compound & symmetry & system & functional & atomic volume [Å^3/atom] \\
\hline
LaCo$_2$B$_2$ & I4/mmm & +1.5% [001] uniaxial strain & PET-MAD-S 1.6 (machine-learned potential) & 13.2 \\
MnCoB2 & Pmc21 & - & PET-OMat-S (machine-learned potential) & 8.0 \\